ωB97M-V//ωB97X-D3(BJ) predicts that the gas-phase dissociative ionization e⁻ + ZrCl3(StBu) → ZrCl3 + StBu⁺ (rearranged) + 2 e⁻ (remark: not checked against measurements) has a thermochemical threshold energy at 0 K of 9.89 eV.